DFT results

LDA on r2SCAN+rVV10 geometries run on free-standing HfO2 slab (parent phase: polar orthorhombic Pca21, orientation: (001), cation layers: 6), P along [001], double-sided H2O adsorption (3 per face) with 1 H⁺ removed at P+ and re-adsorbed at P−, all per 26 Å² cell (remark: not checked against measurements; rough, as the bare film leaves this phase) finished: H2O uptake energy per cell with respect to the clean slab (negative values favor uptake) = -9.656 eV